Calculated properties

C15 EuPt2 by r2SCAN meta-GGA → number of 5d electrons per europium atom in filled states 1.7, EF-referenced center of mass of the occupied Eu 5d partial DOS -3.44 eV, number of 4f electrons per europium atom in filled states 6.8, EF-referenced center of mass of the occupied Eu 4f partial DOS -0.33 eV, number of 5d electrons per platinum atom in filled states 8.9, EF-referenced center of mass of the occupied Pt 5d partial DOS -3.39 eV
TiFeCuAl (space group F-43m) by r2SCAN meta-GGA → number of 3p electrons per aluminum atom in filled states 2.8, EF-referenced center of mass of the occupied Al 3p partial DOS -3.25 eV
MnInAlS4 (space group Imma) by r2SCAN meta-GGA → number of 3p electrons per sulfur atom in filled states 4.8, centre of gravity of the occupied S 3p states with respect to the top of the valence band -3.30 eV
RhZn2Ge2 (space group C2/m) by r2SCAN meta-GGA → number of 4p electrons per germanium atom in filled states 3.0, EF-referenced center of mass of the occupied Ge 4p partial DOS -4.05 eV
CsAgHfTe2Se (space group P2_1/m) by r²SCAN+rVV10 → number of 5p electrons per cesium atom in filled states 6.0, centre of gravity of the occupied Cs 5p states with respect to the top of the valence band -9.32 eV, number of 4d electrons per silver atom in filled states 9.9, centre of gravity of the occupied Ag 4d states with respect to the top of the valence band -4.69 eV, number of 5d electrons per hafnium atom in filled states 2.7, number of 5s electrons per tellurium atom in filled states 1.8
Sr4CeHfO8 (space group P2/m) by r2SCAN meta-GGA → number of 2p electrons per oxygen atom in filled states 5.1, centre of gravity of the occupied O 2p states with respect to the top of the valence band -1.36 eV
Nd2AuP2O (space group C2/m) by r2SCAN meta-GGA → number of 2p electrons per oxygen atom in filled states 4.8, EF-referenced center of mass of the occupied O 2p partial DOS -4.58 eV
Ra3Gd2MoO9 (space group P-3m1) by r2SCAN meta-GGA → number of 5d electrons per gadolinium atom in filled states 1.4, centre of gravity of the occupied Gd 5d states with respect to the top of the valence band -2.42 eV, number of 4f electrons per gadolinium atom in filled states 7.1, centre of gravity of the occupied Gd 4f states with respect to the top of the valence band -1.93 eV, number of 4d electrons per molybdenum atom in filled states 3.4, centre of gravity of the occupied Mo 4d states with respect to the top of the valence band -4.48 eV
ilmenite-type ZnGeO3 by r2SCAN meta-GGA → number of 2p electrons per oxygen atom in filled states 5.1, centre of gravity of the occupied O 2p states with respect to the top of the valence band -2.66 eV
Pt5Au3 (space group Cmmm) by r2SCAN meta-GGA → number of 5d electrons per platinum atom in filled states 9.0, EF-referenced center of mass of the occupied Pt 5d partial DOS -2.84 eV, number of 5d electrons per gold atom in filled states 9.7, EF-referenced center of mass of the occupied Au 5d partial DOS -4.33 eV
C4H7N3O5S (space group Cc) by r²SCAN+rVV10 → number of 2p electrons per carbon atom in filled states 2.4, centre of gravity of the occupied C 2p states with respect to the top of the valence band -5.63 eV, number of 1s electrons per hydrogen atom in filled states 0.5, centre of gravity of the occupied H 1s states with respect to the top of the valence band -7.17 eV, number of 2p electrons per oxygen atom in filled states 4.8, centre of gravity of the occupied O 2p states with respect to the top of the valence band -3.05 eV
Y9In3C2 (space group P-3m1) by r2SCAN meta-GGA → number of 2p electrons per carbon atom in filled states 3.3, EF-referenced center of mass of the occupied C 2p partial DOS -2.67 eV